Computed values

formula & case & method & remark & result \\
\hline
Si dangling bond (backed by two Si and one O) with added SH near the interface of HfO2/SiO2 on Si(001) & 0.5 Å into the Si from interface 4, the lower (001) face of Si against SiO2 & DFT (r2SCAN) & one site in one model; the site was built around H, so may be tight; a lower structure may be missing; its depth differs with its charge; not checked against measurements & dissociation energy into the defect plus a free SH radical (positive if bound), charge 0 conserved 3.56 eV; binding energy relative to the gas-phase SH radical (positive when bound), Fermi energy at the VBM of Si 3.56 eV; ΔEb (positive if bound) vs. free •SH, EF = (E_VBM + E_CBM)/2 of Si 3.56 eV; SH binding energy vs. the free radical, positive when bound, EF at the Si CBM 3.56 eV \\
a Si dangling bond (backed by three N) with added SH near the interface of Si3N4 on the polar faces of GaN & 5.1 Å into the amorphous Si3N4 from interface 2, the N face, (000-1), of GaN against Si3N4 & DFT (r2SCAN) & one site in one model; the site was built around H, so may be tight; a lower structure may be missing; not checked against measurements & dissociation energy into the defect plus a free SH radical (positive if bound), charge 0 conserved 2.36 eV; binding energy (positive if bound) relative to a free SH radical, Fermi level at the CBM of GaN 2.36 eV \\
Si3≡C• + SH near the polar-face SiO₂/4H-SiC interface & 1.0 Å into the 4H-SiC from interface 2, the C face, (000-1), of 4H-SiC against SiO2 & HISS & one site in one model; the site was built around H, so may be tight; a lower structure may be missing; its depth differs with its charge; not checked against measurements & dissociation energy into the defect plus a free SH radical (positive if bound), charge 0 conserved 0.91 eV; binding energy (positive if bound) relative to a free SH radical (Fermi level at mid-gap of 4H-SiC) 0.91 eV; binding energy (positive if bound) relative to a free SH radical (Fermi level at the CBM of 4H-SiC) -0.57 eV \\